Calculated properties

Q: What does DD-PBE0 on HSE06 geometries give for lithium at an interstitial site next to a nitrogen atom occupying an oxygen lattice site in B4 zinc oxide (charge +1, spin 1/2, about Cs symmetry, nucleus: Zn with 3 O at 1.91 to 2.08 Å, 1 N at 1.96 Å and 1 Li at 2.38 Å, 1.96 Å from the atom with the most spin, mean of 2 alike) (remark: the isotropic part lacks core polarization)?
A: The ⁶⁷Zn isotropic hyperfine interaction A_iso is -22.0 MHz and the axial component (A∥ − A_iso)/2 of the ⁶⁷Zn hyperfine tensor is -1.72 MHz.

Task: estimate the DD-PBE0 on HSE06 geometries result for a lithium atom occupying a zinc lattice site next to a lithium atom occupying a zinc lattice site in IGZO (InGaZnO₄) (P2/m, No. 10) (Ga and Zn ordered in rows, charge -1, spin 1/2, about Cs symmetry, nucleus: Zn with 4 O at 1.96 to 2.03 Å, 4.11 Å from the atom with the most spin, mean of 2 alike) (remark: the isotropic part lacks core polarization).
Answer: ⁶⁷Zn isotropic hyperfine interaction A_iso -1.10 MHz and axial component (A∥ − A_iso)/2 of the ⁶⁷Zn hyperfine tensor 0.19 MHz

Q: What does r²SCAN on HSE06 geometries give for a zinc atom occupying a tin lattice site next to an aluminum atom occupying a tin lattice site in rutile tin dioxide (P4₂/mnm, No. 136) (charge -2, spin 1/2, about Cs symmetry, nucleus: Zn with 5 O at 2.04 to 2.10 Å, part of the defect, 2.35 Å from the atom with the most spin) (remark: the isotropic part lacks core polarization)?
A: The ⁶⁷Zn isotropic hyperfine interaction A_iso is -4.47 MHz and the axial component (A∥ − A_iso)/2 of the ⁶⁷Zn hyperfine tensor is -0.18 MHz.

Q: What does DD-PBE0 on HSE06 geometries give for a zinc atom occupying an aluminum lattice site next to a silicon atom occupying an aluminum lattice site in α-alumina (R-3c, No. 167) (charge +1, spin 1/2, about C1 symmetry, nucleus: Zn with 6 O at 1.92 to 2.24 Å, part of the defect, 2.07 Å from the atom with the most spin) (remark: the isotropic part lacks core polarization)?
A: The ⁶⁷Zn isotropic hyperfine interaction A_iso is -86.9 MHz and the axial component (A∥ − A_iso)/2 of the ⁶⁷Zn hyperfine tensor is -19.9 MHz.

Q: What does r²SCAN on HSE06 geometries give for Zn on Si's site in zinc-blende SiGe (F-43m) (an ordered alloy, charge 0, spin 1, about C3v symmetry, nucleus: Zn with 4 Ge at 2.37 to 2.46 Å, part of the defect, 2.46 Å from the atom with the most spin) (remark: probably depends on the cell's size; rough, as it's sensitive to the k-mesh; the isotropic part lacks core polarization)?
A: The ⁶⁷Zn isotropic hyperfine interaction A_iso is -8.24 MHz and the axial component (A∥ − A_iso)/2 of the ⁶⁷Zn hyperfine tensor is -2.87 MHz.

Task: estimate the PBEsol on HSE06 geometries result for Cd on Ga's site next to Zn on Ga's site in wurtzite GaN (P63mc) (charge 0, spin 1, about C1 symmetry, nucleus: Zn with 4 N at 2.00 to 2.02 Å, part of the defect, 2.02 Å from the atom with the most spin) (remark: the isotropic part lacks core polarization).
Answer: ⁶⁷Zn isotropic hyperfine interaction A_iso -11.1 MHz and axial component (A∥ − A_iso)/2 of the ⁶⁷Zn hyperfine tensor -2.42 MHz

Task: estimate the HSE06 result for a zinc atom occupying a gallium lattice site next to a cadmium atom occupying a gallium lattice site in zincblende gallium phosphide (charge -1, spin 1/2, about Cs symmetry, nucleus: Zn with 4 P at 2.34 to 2.39 Å, part of the defect, 2.36 Å from the atom with the most spin) (remark: the isotropic part lacks core polarization).
Answer: ⁶⁷Zn isotropic hyperfine interaction A_iso -16.6 MHz and axial component (A∥ − A_iso)/2 of the ⁶⁷Zn hyperfine tensor 3.04 MHz

Q: What does r²SCAN on HSE06 geometries give for a zinc atom occupying an indium lattice site next to a hafnium atom occupying an indium lattice site in cubic indium oxide (charge +1, spin 1/2, on the In site with 6 O at a mean 2.19 Å and the In site with 6 O at a mean 2.19 Å, about C1 symmetry, nucleus: Zn with 6 O at 2.06 to 2.31 Å, part of the defect, 2.08 Å from the atom with the most spin) (remark: a lower, rearranged state exists; the isotropic part lacks core polarization)?
A: The ⁶⁷Zn isotropic hyperfine interaction A_iso is -52.4 MHz and the axial component (A∥ − A_iso)/2 of the ⁶⁷Zn hyperfine tensor is -6.72 MHz.

Q: What does HSE06 give for Zn on La's site in hexagonal La2O3 (P-3m1) (charge +2, spin 3/2, about C3v symmetry, nucleus: Zn with 4 O at 2.00 to 2.06 Å, part of the defect, 3.36 Å from the atom with the most spin) (remark: a lower, rearranged state exists; the ground state is unsure; the isotropic part lacks core polarization)?
A: The ⁶⁷Zn isotropic hyperfine interaction A_iso is -2.13 MHz and the axial component (A∥ − A_iso)/2 of the ⁶⁷Zn hyperfine tensor is 0.04 MHz.